{"formula": "hafnium zirconium nitride HfZrN₂", "sg": "No. 166", "case": "spin-orbit: if heavy", "xc": "derived from Eliashberg theory (on r2SCAN's linear response, with PBEsol's spin-orbit correction)", "thermodynamic critical field μ₀H_c(T = 0 K) [mT]": 139}
{"formula": "hafnium sulfide Hf₃S", "sg": "No. 63", "xc": "derived from Eliashberg theory (on r2SCAN's linear response, with PBEsol's spin-orbit correction)", "thermodynamic critical field μ₀H_c(T = 0 K) [mT]": 23}